According to r2SCAN, PdIBr (P4₁2₁2) has a B0 of 10 GPa. According to HSE06, SnWO4 (Pnna) has a calculated lowest direct bandgap of 2.41 eV, a mass per unit volume of 7.31 g/cm^3 and an energy above the convex hull of competing phases of 11 meV atom⁻¹. Measurements on SnWO4 (β (cubic), P213) find a band gap of 2.7 eV (direct, approximate). According to HSE06, CuBO₂ (I4̄2d) (temperature: 300) has a HSE06 BTE lattice thermal conductivity κL in the best-conducting direction at 300 K of 8.36 W/mK, a mean lattice contribution to the thermal conductivity at 300 K with all elements monoisotopic (Boltzmann equation, HSE06) of 8.30 W/mK, a four-phonon scattering fraction for heat-carrying phonons at 300 K (BTE, HSE06) of 23.2 %, a phonon mean free path at 50% cumulative lattice thermal conductivity at 300 K (BTE, HSE06) of 44.0 nm, a lattice thermal conductivity κa at 300 K (Boltzmann transport, HSE06 hybrid functional) of 8.14 W/mK and a b-axis lattice thermal conductivity at 300 K (HSE06, phonon BTE) of 8.14 W/mK. At the r²SCANh level, YTiTaO6 (Cm) shows a formation energy of -3.49 eV/atom.